PET-OMat-S+D3(BJ) (machine-learned potential) predicts that Bi₃SbSeTe₅ (Pm, no. 6) (remark: without LO-TO splitting) has a highest-frequency Γ mode without LO–TO splitting of 157 1/cm.